Simulation summary

α-beryllium diiodide | PBE+D3(BJ) | mean high-frequency relative permittivity: 3.936 | orientationally averaged refractive index in the long-wavelength limit: 1.984 [measured: refractive index 1.954 (orthorhombic, at 589 nm, middle principal value)]
LaY2NbO7 (Cmcm) | SevenNet-0+D3(BJ) (machine-learned potential) | E_f: -3.4 eV per atom
L10 FeNi(101) surface (P4/mmm, No. 123), 10.1 Å film | DFT-r2SCAN | magnetization M: 1.8 μ_B/atom
AlBN2(11-20) surface (P3m1, No. 156), 5.7 Å film | PBE0@PBE | EA: 2.2 eV
MgO4Sn3 (I4mm, No. 107), free-standing 2D crystal, 2 layers | DFT-r2SCAN | calculated direct gap Eg,dir: 2.284 eV
GaInN2 (P3m1), neutral N vacancy (next to 3 Ga and 1 In), 36-atom cell, from the pure elements | SevenNet-l3i5 (machine-learned potential) | energy of formation: 2.9 eV
AlMoRu2 (Fm-3m, No. 225), gallium-for-aluminum substitution, 1 in 8 | DFT-r2SCAN | ΔE_sub: 0.8 eV
hexagonal nickel(II) selenide (P6_3/mmc, No. 194), cobalt-for-nickel substitution, 1 in 16 | MACE-MPA-0 (machine-learned potential) | ΔE_sub: 0.2 eV